Calculated properties

Rh1 Ru1 Ti1 Zn1, thin film exposing the (110) face, thickness ≈ 8 Å, Ni substituted for the outermost Rh; optB86b-vdW (remark: doubtful); density of states within about 0.2 eV of the Fermi energy 0.655 states/eV per atom
C1 O1 Ti2, thin film exposing the (110) face, thickness ≈ 8 Å, Mn substituted for the outermost Ti; PBEsol; density of states within about 0.2 eV of the Fermi energy 0.424 states/eV per atom; spin polarization P close to the Fermi level -0.93 %; maximum local spin moment 1.353 μB
Ag1 Cu1 La1 Y1 (space group P4mm), (110)-oriented surface, thickness t = 10.0 Å; r²SCAN+SOC; density of states within about 0.2 eV of the Fermi energy 0.871 states/eV per atom
As1 Mg1 Pd2, thin film exposing the (001) face, ≈8-Å-thick layer with the outermost Mg substituted by In, indices in the ordered crystal's lattice basis; HSE06; density of states within about 0.2 eV of the Fermi energy 0.330 states/eV per atom
SrMgAg5 (space group I-4m2), (100) surface, 3.6 Å film; MS-B86bl; density of states within about 0.2 eV of the Fermi energy 0.390 states/eV per atom
Re4 Si2 Y1 (space group P4_2/mnm), (001)-oriented surface, thickness t = 8.2 Å; HSE06; density of states within about 0.2 eV of the Fermi energy 0.427 states/eV per atom
Co1 Ir2 Ti4 (space group R-3m); HSE06; density of states within about 0.2 eV of the Fermi energy 0.457 states/eV per atom; spin polarization P close to the Fermi level 34.05 %; maximum local spin moment 1.828 μB
Mo1 Ta6 (space group I4/mmm), (001)-oriented surface, thickness t = 11.5 Å; r2SCAN; density of states within about 0.2 eV of the Fermi energy 0.937 states/eV per atom
Al1 Cu1 Mg2, thin film exposing the (0001) face, film thickness ~13 Å, plane indexed on the ordered lattice; HSE06; density of states within about 0.2 eV of the Fermi energy 0.294 states/eV per atom
Ag3 Au4 (space group Immm); MS-PBEl; density of states within about 0.2 eV of the Fermi energy 0.244 states/eV per atom
I6 Na2 Tc1 (space group R-3), 2D form, layer count 1; r2SCAN; density of states within about 0.2 eV of the Fermi energy 1.518 states/eV per atom
Cr1 Ir5, thin film exposing the (10-10) face, ~12 Å slab cut parallel to {11-20} of the hexagonal parent structure, with Co occupying the outermost Ir sites; r2SCAN (remark: doubtful: the cells may be in different spin or electronic states, so their differences needn't come from the stated change); density of states within about 0.2 eV of the Fermi energy 0.978 states/eV per atom
Mo6 W1 (space group I4/mmm), (001)-oriented surface, thickness t = 11.0 Å; HSE06; density of states within about 0.2 eV of the Fermi energy 0.706 states/eV per atom
ordered Ba0.5Sr0.5Au2, thin film exposing the (100) face, ~7 Å slab cut parallel to {11-20} of the hexagonal parent structure, with Ni occupying the outermost Au sites; r2SCAN; density of states within about 0.2 eV of the Fermi energy 0.655 states/eV per atom; spin polarization P close to the Fermi level -43.74 %; maximum local spin moment 0.747 μB
Co1 Pt2 (space group I4/mmm), (110)-oriented surface, thickness t = 3.8 Å; r2SCAN; density of states within about 0.2 eV of the Fermi energy 0.885 states/eV per atom; spin polarization P close to the Fermi level -49.11 %; maximum local spin moment 2.347 μB
As1 Sc1 Y1 (space group P4/nmm), (101)-oriented surface, thickness t = 3.6 Å; r2SCAN; density of states within about 0.2 eV of the Fermi energy 1.307 states/eV per atom
Ag1 Hf1 Zn1 (space group P-6m2), (11-20)-oriented surface, thickness t = 9.0 Å; PBEsol; density of states within about 0.2 eV of the Fermi energy 0.992 states/eV per atom
Sn1 Ti1 Zr1 (space group P-62m), (10-10)-oriented surface, thickness t = 6.4 Å; r2SCAN; density of states within about 0.2 eV of the Fermi energy 1.630 states/eV per atom
Ni3 Si4 (space group C2/m), (001)-oriented surface, thickness t = 9.0 Å; r2SCAN; density of states within about 0.2 eV of the Fermi energy 0.249 states/eV per atom
Al2 Sc1 (space group P6_3/mmc), (10-10)-oriented surface, thickness t = 13.8 Å; MVS; density of states within about 0.2 eV of the Fermi energy 0.609 states/eV per atom
VNiGa2 (space group P4/mmm); vdW-DF3-opt1; density of states within about 0.2 eV of the Fermi energy 0.528 states/eV per atom; ⟨v_F⟩ 3.493 10⁵ m/s
Mg5 Zn1 (space group R32), (10-10)-oriented surface, thickness t = 6.2 Å; PBEsol; density of states within about 0.2 eV of the Fermi energy 0.446 states/eV per atom
N2 Nb3 (space group R-3c), (10-11)-oriented surface, thickness t = 8.7 Å; r2SCAN; density of states within about 0.2 eV of the Fermi energy 0.408 states/eV per atom
Ba1 Pt2 Zn4 (space group P4_2/mnm), (100)-oriented surface, thickness t = 7.9 Å; r2SCAN; density of states within about 0.2 eV of the Fermi energy 0.345 states/eV per atom